Calculated properties

Compound, Symmetry, Case, Functional, Remark, Result
ditantalum boride (Ta2B), I4/mcm, using the Mo2B cell parameters, r²SCAN, -, average DOS within approximately ±0.2 eV of the Fermi level 0.402 states/eV per atom
Sr2RuNbO6, I4/m, -1.6% biaxial strain in the (001) plane, r²SCAN, -, magnetic moment per atom 0.1 μB per atom
InCu2Ag, R-3m, pressure: 4.5 GPa, r²SCAN, -, average DOS within approximately ±0.2 eV of the Fermi level 0.254 states/eV per atom
Al2Ga6SbAs7, P3m1, -, MACE-MPA-0 (machine-learned potential), -, mean atomic volume 24 Å³ per atom
lithium arsenide (Li3As), Fm-3m, -, PET-OMAD-S (machine-learned potential), without LO-TO splitting, highest Γ-point phonon frequency 380 cm⁻¹
Sn3Si3CGe5, P3m1, -, SCAN, doubtful: it includes the strain energy of another functional's geometry, heat of formation 0.3 eV atom⁻¹
PbGa2O4, Cc, +0.75% biaxial strain in the (001) plane, LDA, -, theoretical direct band gap 3.430 eV
AlGa2BSb4, Cm, -, r²SCAN, -, theoretical direct band gap 0.289 eV